Calculated properties

orthorhombic Ti₂Ge₂O₅ [Pmm2]; r2SCAN+U; heat of formation: -2.48 eV/atom
monoclinic MnFeSe₂I [C2/m]; r2SCAN+rVV10; heat of formation: -0.58 eV/atom